{"formula": "chalcopyrite CdSiAs2", "sg": "I-42d", "xc": "optB88-vdW", "softest optical mode frequency at q = 0 (negative if unstable) [cm^-1]": 40.22}
{"formula": "Bi5SbSe4Te5", "sg": "Cm", "xc": "HSE06@PBE", "calculated E_g (direct) [eV]": 0.275}
{"formula": "Ag2Cu3Se4", "sg": "P-43m", "case": "+0.8% biaxial strain in the (001) plane", "xc": "LDA", "remark": "doubtful", "density of electronic states g(E) within roughly 0.2 eV on either side of the Fermi level [states/eV per atom]": 0.729}
{"formula": "GeS", "case": "two-dimensional crystal, at the lattice parameters of GeSe", "xc": "MACE-MPA-0 (machine-learned potential)", "remark": "doubtful: it relaxed to a cell whose proportions differ from the given one's by over 8%", "softest optical mode frequency at q = 0 (negative if unstable) [cm^-1]": 77.41}
{"formula": "BeZn2SSe2", "sg": "P3m1", "xc": "PBEsol+U", "directional harmonic mean hole mass ⟨1/m_h*⟩⁻¹ [m0]": 0.332}
{"formula": "ordered Ge0.25Sn0.75O2", "sg": "C2/m", "xc": "PBE", "remark": "doubtful: the gap is so narrow that the bands may be inverted", "directional harmonic mean hole mass ⟨1/m_h*⟩⁻¹ [m0]": 2.369}
{"formula": "Pb6C5Ge", "sg": "P31m", "xc": "LDA", "cell volume per atom [Å³ per atom]": 20.1}
{"formula": "ordered In1.5Al0.5O3", "sg": "R3", "xc": "SevenNet-l3i5 (machine-learned potential)", "remark": "without LO-TO splitting", "ω_max(Γ) [cm^-1]": 614}
{"formula": "TaWMoP3", "sg": "R3", "xc": "SevenNet-0 (machine-learned potential)", "formation energy from the elements [eV atom⁻¹]": -0.67}
{"formula": "rutile CoF2", "case": "-1.6% (001) biaxial strain", "xc": "PBEsol", "remark": "doubtful: the gap is so narrow that the bands may be crossed or inverted", "calculated energy gap [eV]": 0.02}
{"formula": "NaLaHf2O6", "sg": "Amm2", "xc": "PBEsol", "remark": "doubtful: it includes the strain energy of another functional's geometry", "formation energy from the elements [eV atom⁻¹]": -3.33}
{"formula": "Sc2AlN3", "sg": "P-3m1", "xc": "PET-OMAD-S (machine-learned potential)", "formation energy from the elements [eV atom⁻¹]": -1.71}